Calculated properties

| Crystal | Symmetry | Case | Method | Remark | Result |
|---|---|---|---|---|---|
| Ga1 In1 Se2 | P3m1 | - | PBE+D3(BJ) | - | lattice constant a 3.898 Å; lattice parameter c 16.28 Å; density 5.310 g/cc; avg. NN distance r_NN 2.572 Å; average spacing between neighboring layers 8.141 Å |
| Sr2ZrRuO6 | P4/mmm | - | DFT-PBEsol | - | spin polarization near the Fermi level -9.93 %; maximum spin magnetic moment on a single atom 0.578 μB |
| Nb3Sn | - | (111) film, about 7 Å thick, with Au for the outermost Sn | DFT-PBE | doubtful | average DOS within approximately ±0.2 eV of the Fermi level 1.266 states/eV per atom |
| Al3 As2 Ga2 P3 | Cm | - | DFT-PBEsol | - | shortest interatomic contact 2.361 Å |